Computed values

Crystal & System & Method & Remark & Infrared intensity (per cell, field normal to the surface) [km/mol] \\
\hline
hydroxylated α-cristobalite SiO2(101) (single silanols, 4.9 OH/nm²) & band of the antisymmetric C-H stretch of CH3 bonded to C (the higher in wavenumber of 2 such; one mode per cell) at the reacting site after the step O-MoCl4* + BEt3 → O-MoEtCl3* + BEt2Cl (earlier: MoCl5 binds at O-H and loses Cl as HCl), 1.6 nm² supercell & r2SCAN+rVV10 & not checked against measurements; the product may have lower forms & 0.0 \\